Computed values

PBE+D3(BJ) predicts that orthorhombic antimony triselenide (Pnma) has a mh* (harmonic average over directions) of 0.423 m0.
r2SCAN gives TaNb3P2N2 (Pm) an average distance from N to its 6 nearest neighbors of 2.286 angstrom and an average distance from P to its 6 nearest neighbors of 2.612 angstrom.
LDA gives GeBiSbTe4 (R3m) a mh* (harmonic average over directions) of 0.059 m0.
PBE predicts that chalcopyrite ZGP(110) (I-42d) (7.8 Å film) has an ionization potential of 5.3 eV.
HSE06 gives the (0001) surface of Li3Bi (P63/mmc) (4.2 Å film) a calculated Eg (direct) of 1.340 eV.
LDA (VWN) predicts that NaTl-type LiCd(111) (11.5 Å film) (remark: doubtful: it includes the strain energy of another functional's geometry) has a surface energy per unit area of 1.3 J m⁻².
PBEsol gives rhombohedral caesium hexafluorobromate(11-20) (R-3) (11.9 Å film) an ionization potential of 8.3 eV.
PBE predicts that monoclinic Hf2Zr2C3N (C2/m) (under +0.8% of biaxial strain in the (10-10) plane (on the ordered crystal's own axes)) has an average DOS within approximately ±0.4 eV of the Fermi level of 0.170 states/eV per atom.
PBE gives SnGe (F-43m) a cell parameter a of 6.210 angstrom.
PBEsol gives rhombohedral silver bismuth disulfide(11-20) (R-3m) (4.1 Å film) an ionization potential of 5.4 eV.
PET-OMAD-S+D3(BJ) (machine-learned potential) gives a sheet of BiTeI (P3m1) (1 layer) an energy of cleavage of 0.5 J m⁻².
PBEsol gives orthorhombic TiMo (Cmmm) an enthalpy of formation of -0.1 eV atom⁻¹.
HSE06 predicts that the (11-20) surface of HgZnSe2 (P3m1) (8.5 Å film) has an electron affinity (EA) of 4.2 eV.
PBE+D3 gives a neutral lithium interstitial defect in cubic boron arsenide (F-43m) (54-atom cell, B-rich) (remark: doubtful: it includes the strain energy of another functional's geometry) an energy of formation of 1.4 eV.
WC gives rhombohedral InAlPSb (R3m) a calculated gap between the highest occupied and lowest unoccupied levels of 0.142 eV.
PBEsol gives orthorhombic BaSrHfZrO6 (Pmmm) an ε∞ (isotropic average) of 4.690.
As measured, Fe (phase not stated) has a work function of 4.5 eV (single crystal, (110) face, stepped surface). PW91 gives the (110) surface of Fe (Fm-3m) (6.0 Å film) (remark: doubtful) an electron work function of 4.1 eV.
SevenNet-0 (machine-learned potential) gives a neutral scandium-site vacancy in trigonal ScAlN2 (P3m1) (36-atom cell, from the pure elements) an energy of formation of 8.6 eV.
PBEsol predicts that an oxygen atom occupying a fluorine lattice site in tetragonal ScHF2 (P4/mmm) (6.25% O) has a cell parameter a of 3.989 angstrom, a c of 3.835 angstrom, a ⟨dNN⟩ (dopant site, 2-fold coordination) of 1.932 angstrom and a per-atom volume change ΔV/V0 of -1.096 %.
PBE gives V substituting for Cr (site 2 of 3) in Cr5Te8 (P-3m1) (10% V) an average DOS within approximately ±0.4 eV of the Fermi level of 0.439 states/eV per atom, a spin polarization around the Fermi energy of 60.19 %, a net μ_spin per cell of 27.22 Bohr magnetons and a highest spin moment of any atom of 3.050 Bohr magnetons.
MACE-MPA-0 (machine-learned potential) predicts that Ir substituting for Ni in C15 HfNi2 (Fd-3m) (1 in 16) has a substitution energy of -0.7 eV.
PBE gives tetragonal Sr2TiRuO6 (I4/m) an average DOS within approximately ±0.4 eV of the Fermi level of 0.283 states/eV per atom, a spin polarization around the Fermi energy of -52.42 % and a highest spin moment of any atom of 1.372 Bohr magnetons.
SCAN gives a neutral sulfur-site vacancy in a sheet of GeSSe (36-atom cell) (remark: doubtful) an electron work function of 5.5 eV.
HSE06@PBE predicts that trigonal MgZn4CdO6 (P3m1) has a calculated electronic band gap of 1.9 eV.
HSE06@PBE predicts that the (010) surface of Ga3As2Sb (Cc) (10.7 Å film) has an ionization potential of 5.0 eV.
LDA gives rhombohedral PbSnTe2(11-20) (R-3m) (8.9 Å film) a surface energy per unit area of 0.4 J m⁻².
PW91 gives Fe2Co6PdPtNi6 (I-42m) a net magnetization of 1.2 Bohr magnetons per atom.
PBEsol gives a (110)-oriented slab of CrCo (about 9 Å thick ({100} on the underlying cubic axes), with Nb for the outermost Cr) an average DOS within approximately ±0.2 eV of the Fermi level of 1.312 states/eV per atom, a spin polarization around the Fermi energy of 4.85 % and a highest spin moment of any atom of 0.346 Bohr magnetons.
LDA gives indium(III) nitride(11-20) (5.2 Å film) a nearest-neighbor distance averaged over all atoms of 2.066 angstrom, a film thickness (nucleus to nucleus) of 3.562 angstrom and a minimum nearest-neighbour distance of 2.040 angstrom.
PBEsol predicts that a neutral carbon-site vacancy (next to 4 Mo and 2 W) in orthorhombic WMoC2 (Pmm2) (32-atom cell, from the pure elements) has an energy of formation of 2.5 eV.
LDA predicts that hexagonal magnesium tin nitride(11-20) (P-6m2) (3.7 Å film) has an electron affinity (EA) of 4.9 eV.
In the lab, Te (P3121) shows a work function of 4.8 eV (photoelectric). r2SCAN predicts that the (0001) surface of trigonal Te (P3221) (15.9 Å film) has an electron work function of 4.5 eV.